DFT results

formula; symmetry; system; method; remark; net spin on the atom (in its Voronoi cell) [electrons]
4H-SiC; P63mc; S on C's site next to interstitial N, 4H polytype, charge 0, spin 1/2, on the hexagonal site of C, about C1 symmetry, nucleus: C with 4 Si at 1.84 to 1.88 Å, 1.84 Å from the atom with the most spin; r2SCAN on HSE06 geometries; this charge is never the stable one; 0.036
monoclinic HfO2; P21/c; La on Hf's site next to Zr on Hf's site, charge +1, spin 1, about C1 symmetry, nucleus: La with 7 O at 2.31 to 2.42 Å, part of the defect, 2.34 Å from the atom with the most spin; r2SCAN on HSE06 geometries; -; 0.041